Computed values

An O atom (neighbours Ga at 1.91 Å (which has 4 O), Zn at 1.94 Å (3 O), Zn at 2.02 Å (3 O), Zn at 2.21 Å (6 O); 3.03 Å from the defect) at an O vacancy (charge 0; the missing O was bonded to 1 In, 1 Ga and 2 Zn; nearest metals Ga at 1.5 Å, In at 1.9 Å, Zn at 2.2 Å, Zn at 2.5 Å and In at 3.5 Å) in amorphous InGaZnO4 (cooled at 270 K/ps) was studied in r²SCAN with a full core hole (remark: such values missed their lab check; a learned potential made the glass), where its defect-induced shift of the same atom's O K-edge onset equals -0.18 eV and its change in oxygen K-edge X-ray absorption centroid energy from that of the same atom without the defect equals 0.06 eV.